Computed values

Within GFN1-xTB (tight binding), SnSi₂ [P6/mmm] (pressure: 3 GPa) is found to have an enthalpy relative to the Imma structure of 59.97 meV/atom.

rhombohedral LaAlO₃ [R3̄c] (pressure: 2 GPa) was studied in PBEsol, where its enthalpy relative to the Imma structure equals 0.040 meV/atom.